Calculated properties

crystal, space group, case, functional, remark, result
amorphous indium gallium oxide with an atomic In:Ga ratio of 1:2, -, "O atom (bonded to 2 In and 1 Ga; 3.12 Å from the defect) at an O vacancy (charge 0; the missing O was bonded to 1 In and 2 Ga; nearest metals Ga at 1.5 Å, In at 1.9 Å, Ga at 2.4 Å, In at 3.2 Å and Ga at 3.6 Å)", HSE06 on r²SCAN geometries, such values missed their lab check; a learned potential made the glass, NQCC C_Q for ¹⁷O 5.27 MHz
single-layer MoS2 in which S has been replaced by F at a density of 1.4 per square nanometre, -, "recoil ejection of MoF from the surface, whole-group outward normal kick of MoF (shared ligands counted), surface bonds 5 Mo-S + 2 F-Mo, Mo depth 1.58 Å below the highest atom, 1.40 nm² cell at 0 K", PBEsol on r²SCAN geometries, not checked against measurements, "unrelaxed binding energy of MoF (cost of removal as a neutral unit, all atoms fixed) 13.08 eV"
Si dangling bond back-bonded to two O and one Ge near the SiO2/Ge(001) interface, -, "1.1 Å into the amorphous SiO2 from interface 2, total charge 0, reaction: Si• + H2 → Si-H + H", HISS, "one path at one site in one model; the dangling bond's spin starts on another atom; the bonds that change differ from those named; the released atom ends up bonded, not free; the same calculation in HSE06 missed its lab check", energy of the initial state with respect to the neutral dangling bond plus free H2 -0.48 eV; E_TS relative to neutral DB + H2(g) 1.02 eV; final-state energy relative to the isolated neutral dangling bond and gas-phase H2 -0.43 eV
titanium trialuminide, "I4/mmm, no. 139", "Rh diffusion by exchange with a vacancy, from substitutional Rh on the Al sublattice plus an Al vacancy, the most stable pair having Rh on an Ti site", r2SCAN, not checked against measurements; the host rearranges differently round the pair and the lone vacancy, binding energy of the solute–vacancy pair (positive values mean binding) 0.66 eV
"TiN/o-Hf0.5Zr0.5O2/TiN stack in short circuit ((001)-oriented Pca2_1 film, Ti-terminated (111) electrodes)", -, "8 cation planes thick, ordered alloy, rock-salt TiN strained to fit the film, abrupt single-domain model, polarization counted from cubic fluorite, with V in place of all the outermost cations and 1/2 O added for each outermost cation at its top interface, polarized toward the top interface, planes counted from the interface that the polarization points away from", r²SCAN+rVV10, not checked against measurements, average cation Bader charge in cation layer 7 2.62 e; average cation Bader charge in cation layer 8 1.48 e
"a-SiO2 surface, F surface density 4.1 nm⁻²", -, "etch step (*O)SiF3 + Cl(g) → *O• + SiClF3(g) (Cl• breaking the last Si-O back bond, from the Si side; once the site has reacted with 2 HF), site with one Si atom initially bonded to three F (1.56, 1.57, 1.57 Å) and one O (1.60 Å), 1.45 nm² surface cell", transition-state theory on rev-vdW-DF2//r²SCAN+rVV10, "r2SCAN+rVV10 missed its lab check on barriers; one patch of a glass that a learned potential made; one site of one small amorphous model; semilocal DFT tends to lower or remove radicals' barriers; the products lie above the transition state; the surface is metastable, as it has a lower form; without the halogen atom's spin-orbit coupling", "log10 of the rate of passing over the activation barrier in s⁻¹ per available site, gas reactant at 1 Torr, 25 °C -13.3; log10 of the rate of passing over the activation barrier in s⁻¹ per available site, gas reactant at 1 Torr, 250 °C -5.9; log10 of the rate of passing over the activation barrier in s⁻¹ per available site, gas reactant at 1 Torr, 600 °C -1.9"
polar orthorhombic Hf0.5Zr0.5O2 (space group 29) with cation-site La at 12.5% and compensating O vacancies on 3.12% of the O sublattice, -, "in-plane lattice fixed to the polar phase's (001) plane at 0% biaxial strain, most stable orientation of this phase, one Hf14Zr14La4O62 special quasirandom structure", PBEsol, not checked against measurements, relative energy with respect to the ferroelectric Pca2_1 film 0.0 meV per formula unit
gas-phase dissociative ionization e⁻ + Pt(MeCp)HMe2 → Pt(MeCp)HMe⁺ + CH3 + 2 e⁻, -, -, r²SCAN-D4//ωB97X-D3(BJ), not checked against measurements, thermochemical threshold E_th(0 K) 8.97 eV
non-crystalline In–Ga–Zn oxide with [In]:[Ga]:[Zn] = 2:1:2, -, "O atom (bonded to 3 In; 2.09 Å from the defect) at interstitial H (charge +1; as a hydroxyl; nearest metals Zn at 2.5 Å, Zn at 2.6 Å, In at 2.8 Å, In at 2.8 Å and In at 3.2 Å)", r2SCAN, such values missed their lab check; a learned potential made the glass; includes a lasting rearrangement of the glass, NQCC C_Q for ¹⁷O 4.13 MHz; asymmetry η_Q of the quadrupole coupling tensor 0.16
In at the coincidence interface of Ru(0001) with O-terminated α-quartz SiO2(0001), -, "one solute atom per 0.82 nm², matched at 13:4 surface cells, rotated by 13.9°, SiO2 strained by -0.9% and -0.9%", r2SCAN, "not checked against measurements; an idealized interface, with no sites tried inside the SiO2", segregation energy at the preferred site with respect to the substitutional position in bulk Ru (negative = exothermic) -1.82 eV
zirconium disilicide, "Cmcm, no. 63", "interstitial vanadium diffusion, with b the longest axis and c the shortest", r2SCAN, -, Bader charge on V at the saddle point 0.58 e; local magnetic moment on V in the transition state 1.32 μB; relaxation volume ΔV_rel at the transition state 17.1 Å3; nearest vanadium-silicon distance at the transition state 2.37 Å; nearest vanadium-zirconium distance at the transition state 2.69 Å
"GaP(001)-(2×2), H-covered", -, "reaction Ga(C2H5)3(g) + H* → Ga(C2H5)2* + C2H6(g) (exchange with a surface group; the molecule's C atom bonds to the surface group's H atom, and the rest of the molecule stays on the surface) at a surface P atom, dimers with one H each, 1.18 nm² simulation cell", transition-state theory on rev-vdW-DF2//r²SCAN+rVV10, not checked against measurements, "log10 k (s⁻¹) for barrier crossing from the adsorbed state, 400 °C 7.0; log10 k (s⁻¹) for barrier crossing from the adsorbed state, 550 °C 8.0; log10 k (s⁻¹) for barrier crossing from the adsorbed state, 700 °C 8.8"
the gas-phase dissociation CrO2(NEtMe)2⁻ → CrO2(NEtMe) + NEtMe⁻, -, -, ωB97M-V//ωB97X-D3(BJ), not checked against measurements; the double hybrid and the other functionals disagree, fragmentation energy at 0 K 3.80 eV
"GaMe3 adsorbed on AlN(10-10), with one OH on each top Al and one H on each top N", -, "not dissociated, surface concentration 1.08E14 cm-2", r²SCAN+rVV10, "the surface is metastable, as it has a lower form", "surface deformation energy 0.22 eV; deformation energy of the adsorbate 0.21 eV; adsorbate-slab interaction energy, excluding deformation energies -1.41 eV; ΔE_c,nl on adsorption (nonlocal dispersion term) -0.35 eV"
tantalum mononitride, "Fm-3m, no. 225", "free-standing 1.1 nm thick (100) film, 5 atomic layers thick, [011] transport direction, T = 300 K", r2SCAN, not checked against measurements, ballistic conductance per unit width for a Fermi level shift of -0.2 eV 15.5 G₀/nm; ballistic conductance per unit width for a Fermi level shift of -0.1 eV 16.4 G₀/nm; ballistic conductance per unit width for a Fermi level shift of +0.1 eV 16.1 G₀/nm; ballistic conductance per unit width for a Fermi level shift of +0.2 eV 15.7 G₀/nm
amorphous indium zinc oxide with an atomic In:Zn ratio of 1:3, -, "Zn atom (bonded to 3 O; to 4 O without the defect; 1.89 Å from the defect) at an O vacancy holding one H (charge -1; as H on metal; the missing O was bonded to 1 In and 3 Zn; nearest metals In at 1.5 Å, Zn at 1.8 Å, Zn at 1.9 Å, Zn at 2.2 Å and In at 3.3 Å)", LAK on r²SCAN geometries, "such values missed their lab check; a learned potential made the glass; it may ionize in a larger cell; metals trap two of the electrons, and in HSE06 such forms are almost never as stable as charge +1", ⁶⁷Zn quadrupole coupling C_Q (eQV_zz/h) 17.9 MHz
(-111)-oriented monoclinic HfO2 after surface hydroxylation (2.3 × 10¹⁴ terminal and 2.3 × 10¹⁴ bridging OH groups/cm²), -, "C atom (in C8H10O2Ru; bonded to 3 C and Ru; one of 2 alike) of the adsorbed product of the step Ru(dmbd)(CO)3 → Ru(dmbd)(CO)2* + CO (dmbd = 2,3-dimethylbutadiene), areal coverage of 0.76 per square nanometer", r²SCAN ΔSCF on r²SCAN+rVV10 geometries, not checked against measurements; the product may have lower forms, core-level C 1s binding-energy shift (relative to C bonded to 3 C and Ru in gaseous Ru(dmbd)(CO)3) -1.10 eV; initial-state part of the C 1s shift (relative to C bonded to 3 C and Ru in gaseous Ru(dmbd)(CO)3) -0.15 eV; final-state (screening) part of the C 1s shift (relative to C bonded to 3 C and Ru in gaseous Ru(dmbd)(CO)3) -0.95 eV
zinc-blende silicon carbide, -, "Mn_Si defect, charge-neutral, N↑ − N↓ = 3", HSE06 (partly with r²SCAN force constants) + T-matrix and Boltzmann transport, "the same calculation in r2SCAN missed its lab check; leaves out scattering by the defect's spin or reorientation; rough, as its electronic state depends on the k-points; rough, as a distortion around the defect is nearly unstable", "threshold defect concentration (10% decrease in lattice thermal conductivity κ_lat, 300 K) 1.6e+17 per cm³; threshold defect concentration (50% decrease in lattice thermal conductivity κ_lat, 300 K) 8.4e+18 per cm³"
wurtzite gallium(III) nitride, -, "(Be_i–Li_Ga) defect complex, charge +1, spin 1/2, about Cs symmetry, nucleus: Li with 4 N at 1.91 to 1.98 Å, 1 Be at 1.93 Å and 3 Ga at 2.28 to 2.40 Å, part of the defect, 1.93 Å from the atom with the most spin", HSE06, -, a_iso(⁷Li) 18.1 MHz; ⁷Li dipolar hyperfine coupling T (A∥ = a_iso + 2T) 4.56 MHz; e²qQ/h for ⁷Li -0.09 MHz; net spin within the atom's Voronoi cell 0.036 electrons; local s-channel spin population (PAW-sphere projection) 0.002 electrons; site-projected net spin of p character (PAW sphere) 0.005 electrons
reaction IrCp(CO)2* → Ir(CO)2* + (Cp)* on Ir(211) precovered with 1.6 (Cp) per nm², -, supercell area of 1.82 nm², harmonic transition-state theory on rev-vdW-DF2, "this method missed its lab check on clean surfaces' barriers; no saddle, and the path may rise further; may be too fast, as any rise to the separated fragments isn't counted", "log10 of the rate constant of the forward reaction in s⁻¹ at 200 °C 11.3; log10 of the rate constant of the forward reaction in s⁻¹ at 300 °C 11.6; log10 of the rate constant of the forward reaction in s⁻¹ at 400 °C 11.8; log₁₀ of the reaction probability per gas-surface collision at 300 °C, without blocking by the layer 0.0"
N_O point defect close to the interface of amorphous HfO2 on amorphous InGaZn4O7, -, "1.7 Å deep in the a-HfO2 layer measured from interface 2, bonded to 3 Hf", HISS, one site in one model; a metastable level in HSE06; the same calculation in HSE06 missed its lab check, +1/0 trap level above the valence band edge of amorphous InGaZn4O7 2.96 eV
clean InP(110), -, "surface In atom (bonded to 2 P, and to F and N of the adsorbate; 0.5 Å below the adsorbate-free surface's top heavy atom) beside reacted NF3 (split into N (on In and P), 2 × F (on P) and F (on In)), areal coverage of 0.68 per square nanometer", r²SCAN ΔSCF on r²SCAN+rVV10 geometries, "its lab check passed, but had no case like this; other products may be lower", In 3d5/2 BE shift from the substrate signal 0.14 eV; initial-state component of the In 3d5/2 binding energy shift with respect to the substrate line -0.38 eV; screening component of the substrate-referenced indium 3d5/2 binding-energy shift 0.52 eV
Si dangling bond bonded to two C atoms and one N atom near the interface between nitrided SiO2 and 4H-SiC(11-20), -, "0.6 Å into the 4H-SiC from interface 1, total charge 0, reaction: Si-H + NH3 → Si-NH2 + H2", HISS + transition-state theory with a kT/h prefactor, one path at one site in one model; the bonds that change differ from those named; not checked against measurements, "order of magnitude, log10(k/s⁻¹), of the forward rate with zero-point vibrational energy correction at 125 °C 1.3; order of magnitude, log10(k/s⁻¹), of the forward rate with zero-point vibrational energy correction at 400 °C 6.3; log10 k_−1 (k_−1 in s⁻¹, reverse step, ZPE-corrected) at 125 °C -9.3; log10 k_−1 (k_−1 in s⁻¹, reverse step, ZPE-corrected) at 400 °C 0.0"
rock salt ZnO with Li on 25% of the cation sites and In on 25% of the cation sites, -, "stress-free, one quasi-random Zn24Li12In12O48 cell", r²SCAN+rVV10, -, average Bader charge of Zn 1.32 e; average Bader charge of In 1.92 e; average Bader charge of Li 0.91 e; average Bader charge of O -1.36 e